DFT results

Calculations on a free-standing (010) slab of polar orthorhombic (Pca21) HfO2 with 4 cation layers (c as the polar axis, uptake of 2 H2O per surface in a 26 Å² cell) with one-shot HSE06 on r2SCAN+rVV10 orbitals and geometries (remark: this method missed its lab check; sensitive to the arrangement of H; the k-mesh can miss a band edge) yield a mean bulk-based ionization potential (IP) of the top and bottom surfaces of 8.01 eV.